Computed values

Crystal  Symmetry  System  Functional  Remark  Result
GeAsSe  Pnna  interstitial Co  r²SCAN+rVV10  a lower state may be missing  no. of unpaired e⁻ (charge +2) 3; no. of unpaired e⁻ (charge +1) 2; no. of unpaired e⁻ (charge 0) 1; no. of unpaired e⁻ (charge -1) 0.0; Co local moment for q = +2 (PAW sphere) 2.39 Bohr magnetons; Co local moment for q = +1 (PAW sphere) 1.84 Bohr magnetons
alpha-silicon nitride  -  Ba_{Si}, Wyckoff 6c, CN = 4 (N), d_avg = 1.74 Å  r2SCAN  -  no. of unpaired e⁻ (charge 0) 0.0; no. of unpaired e⁻ (charge -1) 1; no. of unpaired e⁻ (charge -2) 0.0